Calculated properties

When the band of the O-H stretch of weakly hydrogen-bonded OH bonded to Si (3 modes per cell) at the reacting site after the step O-SiMe3* + WF6 → O-WF5* + SiMe3F (earlier: SiMe3(NMe2) binds at O-H and loses NMe2 as HNMe2) on hydroxylated α-cristobalite SiO<sub>2</sub>(101) (single silanols, 4.9 OH/nm²) (1.6 nm² cell) is calculated with rev-vdW-DF2 (remark: such values missed their lab check in r2SCAN+rVV10; the product may have lower forms), the harmonic band position averaged over modes with intensities as weights is 3619 cm^-1.